r²SCAN gives C substituting for O together with added H near the amorphous SiO₂/amorphous InGaZnO₄ interface (structural model 2) (3.7 Å into the a-InGaZnO₄ from interface 1) (remark: one site in one model; shallow levels aren't counted; the passivant doesn't stay bonded at the defect; includes a wider rearrangement of the stack; its depth differs with its charge) a thermodynamically stable charge state for all Fermi levels in the gap of amorphous InGaZnO₄ of 7 e.